Computed values

| compound | case | functional | remark | result |
|---|---|---|---|---|
| aqueous wet-etch step cleaving the Ta-N bond of TaO(OH)2-NHTaO(OH)2 with HO2⁻ as an intact O-O-bonded species, TaO(OH)2-NHTaO(OH)2 representing the oxidised surface of Ta nitride | 3 additional explicit H₂O, etchant at 1 mol L⁻¹, path starting with binding of the new group at the metal center | LC-ωPBE-D3(BJ)/SMD//B3LYP-D4 | this method missed its lab check; the metal has fewer neighbors than in many solids, so may react far more easily than its film; the metal may hold too few waters; ωB97M-V's barriers on metals are below measured ones; forms with a further bridge, which can be much lower, were left out | Gibbs energy barrier at 25 °C (largest rise from the reactants or any minimum reached first) 69.2 kJ/mol; log10 of the Eyring rate per bond in s⁻¹ (25 °C, 1 mol/L of etchant) 0.7 |
| aqueous cleavage of the Si-Si bond of SiF3-SiH2CH3 (a cluster model of carbon-doped silicon) by water | 3 further explicit waters, in pure water, a second alternative to the lowest path found, associative path | ωB97M-V/SMD//B3LYP-D4 | this method missed its lab check; a structure keeps a stray imaginary mode | Gibbs energy barrier at 25 °C (largest rise from the reactants or any minimum reached first) 139.0 kJ/mol |
| aqueous cleavage of the Si-O bond of Si(CH3)2(OH)-OSi(OH)3 (a cluster model of a low-k organosilicate) by HO2⁻ with its O-O bond intact | 3 additional explicit H₂O, etchant at 1 mol L⁻¹, associative reaction path | ωB97M-V/C-PCM//B3LYP-D4 | this method missed its lab check | Gibbs energy barrier at 25 °C (largest rise from the reactants or any minimum reached first) 67.8 kJ/mol; log10 of the Eyring rate per bond in s⁻¹ (25 °C, 1 mol/L of etchant) 0.9 |
| Ge-Ge bond oxidation of Ge(GeH3)2(OH)-GeH3 (germanium cluster model) by H2O2 with HF in aqueous solution | stepwise oxidation by 1 molar preassociated etchant with 3 added explicit waters | PBE0-D3(BJ)/SMD//B3LYP-D4 | this method missed its lab check; ωB97M-V's barriers for Ge and SiGe are far above those from measured etch rates | Gibbs energy barrier at 25 °C (largest rise from the reactants or any minimum reached first) 128.3 kJ/mol; log10 of the Eyring rate per bond in s⁻¹ (25 °C, 1 mol/L of preassociated etchant) -9.7 |
| the aqueous oxidation of the Si-Si bond of SiF3-Si(SiH3)(GeH3)2 (a cluster model of SiGe) by HO2⁻ | 3 further explicit waters, etchant at 1 mol/L, an alternative to the lowest path found, multistep oxidation | r2SCAN-D4/SMD//B3LYP-D4 | this method missed its lab check; rough, as a constrained structure stands in for a saddle | Gibbs energy barrier at 25 °C (largest rise from the reactants or any minimum reached first) 38.7 kJ/mol |
| the aqueous cleavage of the Si-O bond of Si(OH)2F-OSiH3 (a cluster model of SiO2) by HF2⁻ | 2 further explicit waters, etchant at 1 mol/L, associative path | DLPNO-CCSD(T)/CBS//B3LYP-D4 plus ωB97M-V/SMD solvation | this method missed its lab check; rough, as its top isn't a saddle | Gibbs energy barrier at 25 °C (largest rise from the reactants or any minimum reached first) 32.6 kJ/mol; log10 of the Eyring rate per bond in s⁻¹ (25 °C, 1 mol/L of etchant) 7.1 |
| wet-etch hydrolysis of the Si-O bond of Si(CH2SiH3)(OH)2-OSiH3 by water with H3PO4 as helper (cluster stand-in for a low-k film or silane monolayer) | 3 additional explicit H₂O, etchant at 1 mol L⁻¹, alternative pathway (associative) rather than the lowest found | PBE0-D3(BJ)/SMD//B3LYP-D4 | this method missed its lab check | Gibbs energy barrier at 25 °C (largest rise from the reactants or any minimum reached first) 90.9 kJ/mol |
| oxidative attack of H2O2 on the In–As bond of the In(OH)2(H2O)–AsH2 cluster model of InAs in water | +6 explicit H₂O, c(etchant) = 1 mol/L, stepwise oxidation, alternative to the most favorable path found | LC-ωPBE-D3(BJ)/SMD//B3LYP-D4 | this method missed its lab check; the metal has fewer neighbors than in many solids, so may react far more easily than its film; the metal may hold too few waters; ωB97M-V's barriers on metals are below measured ones | Gibbs energy barrier at 25 °C (largest rise from the reactants or any minimum reached first) 141.5 kJ/mol |
| Si–H bond cleavage in the silicon cluster model Si(SiH3)3-H by HF2⁻ in aqueous solution | 4 additional explicit H₂O, etchant at 1 mol L⁻¹, alternative pathway (direct, no adduct) rather than the lowest found | LC-ωPBE-D3(BJ)/SMD//B3LYP-D4 | this method missed its lab check | Gibbs energy barrier at 25 °C (largest rise from the reactants or any minimum reached first) 89.3 kJ/mol |
| the aqueous cleavage of the Si-O bond of Si(OH)3-OSi(CH3)3 (a cluster model of a silylated oxide or low-k film) by acid hydrolysis with H3O⁺ | 3 further explicit waters, etchant at 1 mol/L, associative path | LC-ωPBE-D3(BJ)/SMD//B3LYP-D4 | this method missed its lab check; probably too high, as the hydronium must stay beside the bond | Gibbs energy barrier at 25 °C (largest rise from the reactants or any minimum reached first) 90.9 kJ/mol; log10 of the Eyring rate per bond in s⁻¹ (25 °C, 1 mol/L of etchant) -3.1 |
| Si–N bond cleavage in Si(NHSiH3)2(OH)-NHSiH3 (silicon nitride cluster model) via acid hydrolysis with aqueous H3O⁺ | 3 additional explicit H₂O, etchant at 1 mol L⁻¹, alternative pathway (associative) rather than the lowest found | r2SCAN-D4/SMD//B3LYP-D4 | this method missed its lab check; ωB97M-V's Si-N barriers are far below those from measured etch rates | Gibbs energy barrier at 25 °C (largest rise from the reactants or any minimum reached first) 54.8 kJ/mol |
| Si–N bond cleavage in SiF3-N(CH3)2 (a cluster model of SiCN) by HF2⁻ in aqueous solution | 3 additional explicit H₂O, etchant at 1 mol L⁻¹, associative reaction path | LC-ωPBE-D3(BJ)/SMD//B3LYP-D4 | this method missed its lab check; ωB97M-V's Si-N barriers are far below those from measured etch rates | Gibbs energy barrier at 25 °C (largest rise from the reactants or any minimum reached first) 63.5 kJ/mol; log10 of the Eyring rate per bond in s⁻¹ (25 °C, 1 mol/L of etchant) 1.7 |